DFT results

Task: estimate the rev-vdW-DF2 result for SiCl-covered Si-terminated IrSi(011) (cell axes b < a < c) (1.57 nm² cell) (remark: the surface itself rearranges; at best metastable in rev-vdW-DF2).
Answer: work function Φ at 10.8 nm⁻² 5.43 eV and mean atoms-in-molecules (Bader) net charge per adsorbate at 10.8 per square nanometre 0.24 e

Q: What does PBEsol on rescaled r2SCAN geometries give for a free-standing wire, 0.44 nm across and running along [110], of Rh (#225) (3 atoms per repeat) (remark: this method missed its lab check on elements' work functions; the relaxation wasn't fully converged)?
A: The work function is 4.50 eV.

Q: What does RPBE//r2SCAN+rVV10 give for copper (111) surface, bare before adsorption, with 6.1 × 10¹⁴ I atoms/cm² adsorbed (0.66 nm² cell) (remark: r2SCAN+rVV10 missed its lab check on level shifts)?
A: The work function is 4.46 eV and the ΔΦ relative to the unmodified surface is -0.20 eV.

Q: What does rev-vdW-DF2 give for H-covered Ni(111) surface (atomic H adlayer) (0.85 nm² cell)?
A: The work function Φ at 1.2 nm⁻² is 5.34 eV, the mean atoms-in-molecules (Bader) net charge per adsorbate at 1.2 per square nanometre is -0.24 e, the work function Φ at 4.7 nm⁻² is 5.38 eV, the mean atoms-in-molecules (Bader) net charge per adsorbate at 4.7 per square nanometre is -0.23 e, the work function Φ at 7.1 nm⁻² is 5.40 eV and the mean atoms-in-molecules (Bader) net charge per adsorbate at 7.1 per square nanometre is -0.23 e.

Task: estimate the r2SCAN+rVV10 result for Nb grown pseudomorphically on Mg(0001) (2 monolayers).
Answer: work function 4.19 eV, closest film–substrate contact to Mg, first film layer 3.04 Å, top-layer spin magnetic moment per atom (Hirshfeld, absolute value) 0.60 μB and Ed − EF of the surface layer 1.00 eV

Q: What does rev-vdW-DF2 give for an adlayer of CoCp on Co(0001) (1.33 nm² cell) (remark: at best metastable in rev-vdW-DF2)?
A: The work function Φ at 3.8 nm⁻² is 4.15 eV and the mean atoms-in-molecules (Bader) net charge per adsorbate at 3.8 per square nanometre is -0.20 e.

Task: estimate the rev-vdW-DF2 result for a layer of adsorbed C2H5C5H4 on a Ru(10-11) slab (0.93 nm² cell) (remark: a forced packing, past saturation).
Answer: work function Φ at 4.3 nm⁻² 3.54 eV and mean atoms-in-molecules (Bader) net charge per adsorbate at 4.3 per square nanometre -0.46 e

Task: estimate the RPBE//r2SCAN+rVV10 result for initially bare NiAl(110), after adsorbing 17.3 F per nm² (0.92 nm² cell) (remark: a rebuilt layer, which a real surface needn't reach; r2SCAN+rVV10 missed its lab check on level shifts).
Answer: work function 5.22 eV and ΔΦ relative to the unmodified surface 0.60 eV

Q: What does rev-vdW-DF2 give for atomic N adlayer on Al/Rh-terminated RhAl(110) (1.01 nm² cell)?
A: The work function Φ at 1.0 nm⁻² is 5.02 eV, the mean atoms-in-molecules (Bader) net charge per adsorbate at 1.0 per square nanometre is -1.73 e, the work function Φ at 4.0 nm⁻² is 5.21 eV and the mean atoms-in-molecules (Bader) net charge per adsorbate at 4.0 per square nanometre is -1.73 e.

Task: estimate the rev-vdW-DF2 result for CH3C adsorbed on Si-terminated tetragonal MoSi2(112) (1.24 nm² cell).
Answer: work function Φ at 0.8 nm⁻² 4.39 eV, mean atoms-in-molecules (Bader) net charge per adsorbate at 0.8 per square nanometre -1.59 e, work function Φ at 2.4 nm⁻² 4.12 eV, mean atoms-in-molecules (Bader) net charge per adsorbate at 2.4 per square nanometre -1.62 e, work function Φ at 9.7 nm⁻² 3.33 eV and mean atoms-in-molecules (Bader) net charge per adsorbate at 9.7 per square nanometre -1.74 e

Task: estimate the rev-vdW-DF2 result for atomic N adlayer on Co/Si-terminated CoSi(100) (1.17 nm² cell).
Answer: work function Φ at 0.9 nm⁻² 4.89 eV, mean atoms-in-molecules (Bader) net charge per adsorbate at 0.9 per square nanometre -1.89 e, work function Φ at 3.4 nm⁻² 5.11 eV and mean atoms-in-molecules (Bader) net charge per adsorbate at 3.4 per square nanometre -1.87 e

Q: What does r2SCAN meta-GGA give for a free-standing 1.32 nm diameter [100] nanowire of Au (Fm-3m) (32 atoms per repeat) (remark: this method missed its lab check on elements' work functions)?
A: The work function is 4.99 eV.

Q: What does rev-vdW-DF2 give for an overlayer of CH3C on Al-terminated Al3Ti(110) (1.4 nm² cell) (remark: the surface itself rearranges)?
A: The work function Φ at 5.7 nm⁻² is 3.80 eV and the work function Φ at 7.1 nm⁻² is 3.70 eV.

Q: What does rev-vdW-DF2 give for an adlayer of IrCp on Ir(111) (1.03 nm² cell)?
A: The work function Φ at 3.9 nm⁻² is 3.40 eV and the mean atoms-in-molecules (Bader) net charge per adsorbate at 3.9 per square nanometre is 0.04 e.

Q: What does r2SCAN+rVV10 give for one palladium atom on free-standing graphene with a six-atom hole (one ring) whose 6 rim atoms each carry one hydrogen atom (where it lands, in a periodic sheet of 72 atoms)?
A: The adatom-side work function is 3.92 eV.

Task: estimate the rev-vdW-DF2 result for an adsorbed (CH3)3CN layer on N-terminated ε-phase TaN(10-11) (1.12 nm² cell) (remark: a forced packing, past saturation).
Answer: work function Φ at 4.5 nm⁻² 3.40 eV and mean atoms-in-molecules (Bader) net charge per adsorbate at 4.5 per square nanometre -0.82 e

Task: estimate the r2SCAN meta-GGA result for a free-standing wire, 0.61 nm across and running along [111], of W (#229) (5 atoms per repeat) (remark: this method missed its lab check on elements' work functions).
Answer: work function 4.30 eV

Task: estimate the rev-vdW-DF2 result for Cp/NiSi(111) (Ni/Si-terminated) (1.54 nm² cell).
Answer: work function Φ at 0.6 nm⁻² 4.42 eV, mean atoms-in-molecules (Bader) net charge per adsorbate at 0.6 per square nanometre -1.73 e, work function Φ at 1.3 nm⁻² 4.02 eV, mean atoms-in-molecules (Bader) net charge per adsorbate at 1.3 per square nanometre -1.75 e, work function Φ at 1.9 nm⁻² 3.72 eV and mean atoms-in-molecules (Bader) net charge per adsorbate at 1.9 per square nanometre -1.78 e

Q: What does PBEsol on rescaled r2SCAN geometries give for a self-supporting film (orientation (100), thickness 2.99 nm) of Al (#225) (15 atomic layers) (remark: this method missed its lab check on elements' work functions)?
A: The work function is 4.31 eV.

Task: estimate the rev-vdW-DF2 result for an adlayer of atomic Si on Si-terminated PtSi(011) (axes b < a < c) (1.58 nm² cell) (remark: at best metastable in rev-vdW-DF2; lies above a mixture of thinner and denser layers in rev-vdW-DF2).
Answer: work function Φ at 15.2 nm⁻² 4.68 eV and mean atoms-in-molecules (Bader) net charge per adsorbate at 15.2 per square nanometre 0.14 e

Task: estimate the r2SCAN+rVV10 result for a rearranged form of bare C54-TiSi2(001), after adsorbing 7.7 H per nm² (1.57 nm² cell) (remark: a rebuilt layer, which a real surface needn't reach).
Answer: work function 4.14 eV and ΔΦ relative to the unmodified surface -0.37 eV

Q: What does r2SCAN+rVV10 give for Co grown pseudomorphically on Ti(0001) (1 monolayer) (remark: the slab's magnetism may be an artefact)?
A: The work function is 4.01 eV, the closest film–substrate contact to Ti, first film layer is 2.44 Å, the top-layer spin magnetic moment per atom (Hirshfeld, absolute value) is 1.71 μB and the Ed − EF of the surface layer is -1.52 eV.

Q: What does rev-vdW-DF2 give for surface-bound NH2 on the (111) facet of molybdenum (1.2 nm² cell)?
A: The work function Φ at 7.5 nm⁻² is 2.80 eV, the mean atoms-in-molecules (Bader) net charge per adsorbate at 7.5 per square nanometre is -0.54 e, the work function Φ at 9.2 nm⁻² is 2.86 eV, the mean atoms-in-molecules (Bader) net charge per adsorbate at 9.2 per square nanometre is -0.53 e, the work function Φ at 11.6 nm⁻² is 2.94 eV and the mean atoms-in-molecules (Bader) net charge per adsorbate at 11.6 per square nanometre is -0.51 e.

Q: What does r2SCAN+rVV10 give for Rh grown pseudomorphically on Os(0001) (2 monolayers)?
A: The work function is 5.21 eV, the closest film–substrate contact to Os, first film layer is 2.66 Å, the q_Bader per atom (first layer) is 0.02 e, the top-layer spin magnetic moment per atom (Hirshfeld, absolute value) is 0.00 μB and the Ed − EF of the surface layer is -1.70 eV.